Computed values

crystal	symmetry	case	theory	density of states within about 0.2 eV of the Fermi level [states/eV per atom]
HfZr2Ti2N5	R-3m	+2% uniaxial strain along [0001]	MS2	0.352